DFT results

(100) NiMn3 surface [No. 139], slab thickness = 8.7 Å
functional: GGA-PBEsol
remark: doubtful
surface energy: 3.10 J/m²

(110) GaFe2Ti3 surface [No. 123], slab thickness = 8.2 Å
functional: GGA-PBEsol
surface energy: 2.16 J/m²

(10-10) AlZn3Ca2 surface [No. 194], slab thickness = 4.8 Å
functional: r²SCAN
surface energy: 0.82 J/m²

Al2BP2As [I-4m2], (100) surface, 3.6 Å film
functional: PET-MAD-S 1.6+D3(BJ) (machine-learned potential)
surface energy: 0.76 J/m²

(010) Hg2CdTe3 surface [No. 9], slab thickness = 20.7 Å
functional: HSE
remark: doubtful: it includes the strain energy of another functional's geometry
surface energy: 0.19 J/m²

(100) RuSrSb2 surface [No. 129], slab thickness = 8.7 Å
functional: r2SCAN+D3(BJ)-ATM
surface energy: 1.03 J/m²

(100) ReLaK2N4 surface [No. 82], slab thickness = 12.1 Å
functional: r2SCAN+SOC
remark: doubtful: it includes the strain energy of another functional's geometry
surface energy: 0.28 J/m²

(010) RhNb surface [No. 11], slab thickness = 9.1 Å
functional: optPBE-vdW
remark: doubtful: it includes the strain energy of another functional's geometry
surface energy: 2.35 J/m²

(010) VTi3C2N2 surface [No. 8], slab thickness = 5.9 Å
functional: HSE
remark: doubtful: it includes the strain energy of another functional's geometry
surface energy: 3.20 J/m²

(010) MnCa2O4 surface [No. 55], slab thickness = 13.9 Å
functional: MACE-MPA-0 (machine-learned potential)
surface energy: 1.51 J/m²

(100) Cu2AgPSe4 surface [No. 121], slab thickness = 14.3 Å
functional: r²SCAN
surface energy: 0.43 J/m²

CaIrSn [P-62m], (10-10) surface, 18.6 Å film
functional: GGA-PBEsol
surface energy: 1.20 J/m²

(100) PbTe3 surface [No. 129], slab thickness = 11.2 Å
functional: r²SCAN
surface energy: 0.26 J/m²

(10-11) In6Ag7 surface [No. 166], slab thickness = 14.4 Å
functional: r2SCAN+D4
surface energy: 0.72 J/m²

(001) PdSr2 surface [No. 62], slab thickness = 14.5 Å
functional: LDA
remark: doubtful: it includes the strain energy of another functional's geometry
surface energy: 0.79 J/m²

(001) AgTeF6 surface [No. 225], slab thickness = 8.6 Å
functional: r²SCAN
surface energy: 0.15 J/m²

(001) CoMo5Ta6 surface [No. 71], slab thickness = 13.5 Å
functional: HISS
remark: doubtful: it includes the strain energy of another functional's geometry
surface energy: 3.36 J/m²

(11-20) LiCl surface [No. 194], slab thickness = 10.6 Å
functional: HSE
surface energy: 0.15 J/m²

Cu2CoBr4 [I-42m], (101) surface, 9.9 Å film
functional: r2SCAN+rVV10
surface energy: 0.25 J/m²

(10-11) ULi6O6 surface [No. 166], slab thickness = 5.2 Å
functional: HSE
surface energy: 0.48 J/m²

SrAg2Te2 [P-3m1], (10-11) surface, 14.2 Å film
functional: N12
remark: doubtful: it includes the strain energy of another functional's geometry
surface energy: 0.13 J/m²

V2Pt3Zn [P4/mmm], (110) surface, 3.8 Å film
functional: BLYP
remark: doubtful: it includes the strain energy of another functional's geometry
surface energy: 1.61 J/m²

Ba4MgIn [P4/mmm], (110) surface, 12.0 Å film
functional: r²SCAN
surface energy: 0.40 J/m²

(10-10) AlTaTi surface [No. 194], slab thickness = 15.8 Å
functional: r²SCAN
surface energy: 2.54 J/m²

(101) Pb2Lu surface [No. 139], slab thickness = 7.3 Å
functional: HSE
remark: doubtful: it includes the strain energy of another functional's geometry
surface energy: 0.65 J/m²

(11-20) HfBe2 surface [No. 191], slab thickness = 11.3 Å
functional: TM
surface energy: 3.01 J/m²

(110) Zn4Ni5Ir surface [No. 123], slab thickness = 5.6 Å
functional: HSE
remark: doubtful: it includes the strain energy of another functional's geometry
surface energy: 1.83 J/m²

VMo [Fd-3m], (111) surface, 10.5 Å film
functional: mBEEF
remark: doubtful: it includes the strain energy of another functional's geometry
surface energy: 3.19 J/m²

(10-11) YSi2 surface [No. 191], slab thickness = 15.7 Å
functional: r²SCAN
surface energy: 0.63 J/m²

(11-20) MoTa7 surface [No. 166], slab thickness = 4.6 Å
functional: HSE
remark: doubtful: it includes the strain energy of another functional's geometry
surface energy: 2.72 J/m²

(001) CoYGe2 surface [No. 63], slab thickness = 6.1 Å
functional: r²SCAN
remark: doubtful: it includes the strain energy of another functional's geometry
surface energy: 1.23 J/m²

Ba3Ge4 [Immm], (010) surface, 7.5 Å film
functional: HISS
remark: doubtful: it includes the strain energy of another functional's geometry
surface energy: 0.79 J/m²